Computed values

| Compound | Space group | Case | Functional | Result |
|---|---|---|---|---|
| NdHI$_{2}$ | P6$_{3}$/mmc | strained +0.75% in shear between [11-20] and [0001] | MACE-MPA-0+D3(BJ) (machine-learned potential) | energy relative to the unstrained structure 0.038 meV per atom; shear stress 0.054 GPa |
| chalcopyrite silver aluminum disulfide | - | +1% uniaxial deformation along [001] | vdW-DF-C09 | energy relative to the unstrained structure 0.156 meV per atom; tension-positive uniaxial stress 0.257 GPa |